Calculated properties

Within RPBE ΔSCF on r2SCAN+rVV10 geometries, a C atom (bonded to 2 H and 2 C; one of 2 alike) of intact adsorbed (benzene)(1,3-cyclohexadiene)ruthenium on bare Ru(0001) (coverage 0.99 per nm²) (remark: its lab check passed, but had no case like this; partly dissociated, with a bond stretched by over 18%; at best metastable, as a reacted form is lower; the hole is probably overscreened in this small cell; a charge-transfer final state, so the main line may lie higher) is found to have a C 1s core-level binding energy relative to E$_F$ (calibrated against one experimental peak) of 284.94 eV.
Within B2GP-PLYP-D3(BJ)//ωB97X-D3(BJ), the splitting of MgCl(g) into atomic magnesium and atomic chlorine (remark: not checked against measurements) is found to have a BDE at 0 K of 3.24 eV.
Within r2SCAN+rVV10, a free-standing HfO$_2$ slab (parent phase: polar orthorhombic Pca21, orientation: (101), cation layers: 8) (polar axis [001], F-substituted surfaces, 2 O per 36 Å² on each face exchanged for 2 F apiece) (remark: the same calculation in HSE06 missed its lab check; it may have no barrier to the lower form; only metastable; the k-mesh can miss a band edge) is found to have an IP (bulk VBM, P⁺ surface) of 8.38 eV and an ionization energy from the bulk VBM at the negative polar surface of 10.02 eV.
The reaction In (second layer) + Si (top layer) → In (top layer) + Si (second layer) (direct exchange between the top two layers; the two bonded atoms swap places directly, with no adatom or vacancy to help) on clean Si(001)-2×1, strained by −1.5% in its plane (2.29 nm² cell) was studied in RPBE//r2SCAN+rVV10 (remark: not checked against measurements; the surface rearranged as it relaxed), where its reaction barrier equals 0.53 eV.
Within HSE06 (partly with r2SCAN force constants) + T-matrix and Boltzmann transport, a germanium-for-indium substitution (GeIn) in IGZO (ZnInGaO$_4$) in R3m, No. 160 (ordered host, defect charge +1, carrier scattering of phonons omitted, direction-averaged) (remark: the same calculation in r2SCAN missed its lab check on dopants that give free carriers; the defect's scattering is probably a little low; the real, disordered material conducts heat much less well) is found to have a concentration of defects at which the phonon thermal conductivity at room temperature falls by 10% of 1.4e+20 cm⁻³.
Within r2SCAN on r2SCAN+rVV10 geometries, a surface O atom (bonded to H and Si, and to Hf of the adsorbate; donating an H bond to Br; 0.3 Å below the adsorbate-free surface's top heavy atom) beside intact adsorbed HfBr4 on α-cristobalite SiO2(101) with 4.9 single silanols per nm² (coverage 0.61 per nm²) is found to have an O Bader charge (ground state) of -1.47 e and a final-state partial charge on O from Bader analysis, including the charge of the core hole of -0.94 e.
electron-impact ion-pair formation from gas-phase SiHClBrI giving SiHClI⁺ and Br⁻ was studied in CCSD(T)//ωB97X-D3(BJ) (remark: not checked against measurements), where its E$_{th}$ (thermochemical, 0 K) equals 8.11 eV.
the Sc adatom on Al/Sc-terminated L12 Al3Sc(211) (ideal cut, lowest-energy termination) was studied in RPBE (remark: the same calculation in r2SCAN missed its lab check on pure metals' adatoms; a lower path may exist; uses lower magnetic states in which it wasn't relaxed), where its E$_{m⊥}$, migration barrier perpendicular to the [01$\bar{1}$] direction equals 1.42 eV, its total activation energy of diffusion (E$_{form}$ + E$_{mig}$), direction perpendicular to [01$\bar{1}$], stoichiometric crystal at 300 °C equals 2.70 eV and its barrier height for diffusion across [01$\bar{1}$] (lowest metastable state on the path taken as zero) equals 1.25 eV.